| Crystal | Space group | Case | Method | Remark | Result |
|---|---|---|---|---|---|
| an extra Al atom in amorphous Al3O3N | - | charge +1, Fermi level at mid-gap, mean over cells' lowest sites | DFT-r2SCAN | not checked against measurements; a learned potential made the glass | formation energy in the Al-rich limit (bulk Al reference) 0.41 eV; solution energy relative to an isolated Al atom -3.18 eV |
| an extra Mo atom in hydrogenated amorphous silicon carbonitride (SiCN:H) with 39% H | - | charge +2, Fermi level at mid-gap, mean over cells' lowest sites | DFT-r2SCAN | not checked against measurements; the glass is a bond-switching model; the glass settled further in some cells | formation energy in the Mo-rich limit (bulk Mo reference) 5.26 eV; solution energy relative to an isolated Mo atom -0.36 eV |
| densified SiO2 glass | - | one Ne atom, at the minimum-energy site of one simulation cell, centre 2.8 Å from the closest atom of the guest-free glass, closest contact Ne···O = 2.83 Å | PBE0-D3(BJ) on r2SCAN+rVV10 geometries | not checked against measurements; the glass is a bond-switching model | gas insertion energy E_ins (w.r.t. the free gas, negative for binding) -0.03 eV |
| Mo interstitial defect in hydrogenated amorphous silicon nitride with excess Si (SiN:H, 13 at.% H) | - | total charge +2, EF halfway between the band edges, sample mean over cells with the metal at each cell's lowest-energy site | PBEsol on r2SCAN geometries | not checked against measurements; the glass is a bond-switching model | formation energy in the Mo-rich limit (bulk Mo reference) 3.12 eV; solution energy relative to an isolated Mo atom -4.00 eV |
| WSi2 | I4/mmm | tin-on-silicon substitution, rich limits from the elemental reference phases or the onset of spontaneous vacancy formation, neglecting secondary compound phases | DFT-r2SCAN | not checked against measurements; may not be converged with the cell's size | heat of solution of bulk tin at the W-rich limit 1.82 eV; heat of solution of bulk tin at the Si-rich limit 2.29 eV |
| interstitially incorporated Al in amorphous La2Si2O7 | - | total charge +3, EF halfway between the band edges, sample mean over cells with the metal at each cell's lowest-energy site | DFT-r2SCAN | not checked against measurements; a learned potential made the glass | formation energy in the Al-rich limit (bulk Al reference) -3.14 eV; solution energy relative to an isolated Al atom -6.73 eV |
| an extra Zn atom in amorphous TiO2 | - | charge +2, Fermi level at mid-gap, mean over cells' lowest sites | HSE06 on r2SCAN geometries | not checked against measurements; a learned potential made the glass | solution energy relative to an isolated Zn atom -4.14 eV |
| Ta4N3 | I4/mmm | aluminum-on-tantalum substitution, chemically ordered alloy, energetically preferred inequivalent site | DFT-r2SCAN | not checked against measurements | solution energy of Al relative to bulk Al and bulk Ta 0.78 eV |
| an extra In atom in amorphous SiO2 of low density | - | charge +2, Fermi level at mid-gap, mean over cells' lowest sites | r2SCAN+rVV10 on r2SCAN geometries | not checked against measurements; the glass is a bond-switching model | formation energy in the In-rich limit (bulk In reference) 3.88 eV; solution energy relative to an isolated In atom 1.23 eV |
| ZrN | Fm-3m | tantalum interstitial | PBEsol on r2SCAN geometries | not checked against measurements | Ta defect formation energy (reference: elemental bulk Ta) 10.80 eV |
| interstitial Na in organosilicate glass (SiCOH) with a methyl-to-Si ratio of 1 | - | total charge +1, EF halfway between the band edges, sample mean over cells with the metal at each cell's lowest-energy site | r2SCAN+rVV10 on r2SCAN geometries | not checked against measurements; the glass is a bond-switching model | formation energy in the Na-rich limit (bulk Na reference) -1.29 eV; solution energy relative to an isolated Na atom -2.42 eV |
| Cu | Fm-3m | iodine interstitial, most stable site, I takes a site of Cu and pushes that atom out, I next to 13 Cu, host Cu displaced off the lattice sites, I taken from HI with release of H2 | DFT-r2SCAN | not checked against measurements; the small cell strains the interstitial, raising its energy | energy of solution ΔE_sol (ZPE not included) 6.37 eV; E_sol (with ZPE) 6.38 eV |
| Zr | P6_3/mmc | O bound to a monovacancy, O coordinated by 5 Zr, vacancy formation energy included, O referenced to gas-phase O2 | DFT-r2SCAN | not checked against measurements; a site further from the vacancy may bind it more | energy of solution ΔE_sol (ZPE not included) -3.73 eV; E_sol (with ZPE) -3.71 eV |
| OsAl | Pm-3m | F at a vacancy trap on the Os sublattice, F coordinated by 2 Al, vacancy formation energy included, F from HF releasing H2, removed Os referenced to elemental Os | RPBE on rescaled r2SCAN geometries | not checked against measurements | energy of solution ΔE_sol (ZPE not included) 2.43 eV; dissolution energy with r2SCAN zero-point correction 2.36 eV |
| CoAl | Pm-3m | B at a vacancy trap on the Co sublattice, B neighbouring 8 Al and 6 Co, vacancy creation included, B dissolved from rhombohedral α-B, Co removed to its elemental phase | PBEsol on rescaled r2SCAN geometries | not checked against measurements; run without spin, though r2SCAN would give the crystal moments | energy of solution ΔE_sol (ZPE not included) 2.97 eV |
| low-k organosilicate glass (SiCOH) with a 2:3 CH3:Si ratio (Si27C18O45H54 supercell) | - | one H2 molecule, lowest-energy interstitial site of one cell, centre 2.83 Å from the nearest pristine host atom, shortest nonbonded contact H···H 2.81 Å | rev-vdW-DF2 on r2SCAN+rVV10 geometries | not checked against measurements; the glass is a bond-switching model | gas insertion energy E_ins (w.r.t. the free gas, negative for binding) -0.16 eV |
| extra ruthenium atom in phosphosilicate glass with a 1:8 P-to-Si ratio | - | total charge -1, EF halfway between the band edges, sample mean over cells with the metal at each cell's lowest-energy site | PBEsol on r2SCAN geometries | not checked against measurements; the glass is a bond-switching model | formation energy in the Ru-rich limit (bulk Ru reference) 5.75 eV; solution energy relative to an isolated Ru atom -2.01 eV |
| interstitially incorporated Ni in amorphous SiO2 | - | total charge -1, EF halfway between the band edges, sample mean over cells with the metal at each cell's lowest-energy site | DD-PBE0 on r2SCAN geometries | not checked against measurements; a learned potential made the glass | solution energy relative to an isolated Ni atom 2.13 eV |
| Mo2N | I4_1/amd | cobalt-on-nitrogen substitution | optB86b-vdW on r2SCAN geometries | not checked against measurements; the host's order may not be its lowest; the perfect host can distort, which makes this less sure | solution energy of Co relative to bulk Co and N2 4.05 eV |
| one additional Mo atom in an amorphous SiO2 network carrying one OH group per six Si atoms | - | total charge +1, EF halfway between the band edges, sample mean over cells with the metal at each cell's lowest-energy site | HSE06 on r2SCAN geometries | not checked against measurements; the glass is a bond-switching model; the glass settled further in some cells | solution energy relative to an isolated Mo atom -2.83 eV |
| HfB2 | P6/mmm | ruthenium interstitial | PBEsol on r2SCAN geometries | not checked against measurements; may not be converged with the cell's size; it pushes an atom of B off its site | Ru defect formation energy (reference: elemental bulk Ru) 9.80 eV |
| one additional La atom in an amorphous SiO2 network carrying one OH group per six Si atoms | - | total charge +3, EF halfway between the band edges, sample mean over cells with the metal at each cell's lowest-energy site | HSE06 on r2SCAN geometries | not checked against measurements; the glass is a bond-switching model | solution energy relative to an isolated La atom -5.67 eV |
| interstitially incorporated Ga in amorphous Si2N2O | - | total charge +3, EF halfway between the band edges, sample mean over cells with the metal at each cell's lowest-energy site | r2SCAN+rVV10 on r2SCAN geometries | not checked against measurements; a learned potential made the glass; the guest binds to a flaw of the glass in some cells | formation energy in the Ga-rich limit (bulk Ga reference) 4.74 eV; solution energy relative to an isolated Ga atom 1.71 eV |
| La2O3 (amorphous) | - | one H2O molecule, at the minimum-energy site of one simulation cell, centre 2.64 Å from the closest atom of the guest-free glass, closest contact H···O = 1.54 Å | rev-vdW-DF2 on r2SCAN+rVV10 geometries | not checked against measurements; a learned potential made the glass; for the intact gas, which may also react with the glass; a structure isn't fully relaxed | gas insertion energy E_ins (w.r.t. the free gas, negative for binding) -1.34 eV |
| NiSi | Pnma | P at a vacancy trap on the Ni sublattice, 5 Ni and 3 Si neighbouring P, after migration of one Si from its own sublattice to that of Ni, energy to create the vacancy included, P supplied by P2 gas, Ni removed to a pure Ni reservoir | PBEsol on rescaled r2SCAN geometries | not checked against measurements | energy of solution ΔE_sol (ZPE not included) 1.56 eV; dissolution energy with r2SCAN zero-point correction 1.60 eV |
| amorphous SiOCN (hydrogen content 11 at.%, cell composition Si40O40N18C10H14) | - | one Xe atom, at the minimum-energy site of one simulation cell, centre 2.95 Å from the closest atom of the guest-free glass, closest contact Xe···H = 2.97 Å | rev-vdW-DF2 on r2SCAN+rVV10 geometries | not checked against measurements; the glass is a bond-switching model | gas insertion energy E_ins (w.r.t. the free gas, negative for binding) -0.39 eV |
| an extra Ru atom in organosilicate glass (SiCOH) with two methyl groups to three Si | - | charge +2, Fermi level at mid-gap, mean over cells' lowest sites | HSE06 on r2SCAN geometries | not checked against measurements; the glass is a bond-switching model | solution energy relative to an isolated Ru atom 0.72 eV |
| Ti2N | P42/mnm | Ru on Ti's site, rich limits set by the pure elements or spontaneous vacancies, ignoring other compounds | RPBE on r2SCAN geometries | not checked against measurements | heat of solution of bulk ruthenium at the Ti-rich limit 1.84 eV; heat of solution of bulk ruthenium at the N-rich limit 0.07 eV |
| interstitially incorporated Au in amorphous Ru50Ta50 | - | relaxed from the largest voids, site-averaged | PBEsol on r2SCAN geometries | not checked against measurements; a learned potential made the glass | formation energy in the Au-rich limit (bulk Au reference) 0.44 eV; saddle-point energy of the lowest-barrier hop relative to bulk Au 1.92 eV |
| Hf | P6_3/mmc | oxygen interstitial, minimum-energy position, CN = 6 (O–Hf), via dissociation of H2O into dissolved O and free H2 | DFT-r2SCAN | this method missed its lab check on heats of solution | energy of solution ΔE_sol (ZPE not included) -3.51 eV; E_sol (with ZPE) -3.74 eV |
| Ti2AlN | P6_3/mmc | H at a vacancy trap on the N sublattice, H coordination: 6 Ti, incl. E_f(V_N) vs. elemental N, H source: H2 gas | RPBE on rescaled r2SCAN geometries | not checked against measurements | energy of solution ΔE_sol (ZPE not included) 3.42 eV; dissolution energy with r2SCAN zero-point correction 3.45 eV |
| Y2O3 (amorphous) | - | one H2O molecule, at the minimum-energy site of one simulation cell, centre 2.41 Å from the closest atom of the guest-free glass, closest contact H···O = 1.55 Å | rev-vdW-DF2 on r2SCAN+rVV10 geometries | not checked against measurements; a learned potential made the glass; for the intact gas, which may also react with the glass | gas insertion energy E_ins (w.r.t. the free gas, negative for binding) -0.91 eV |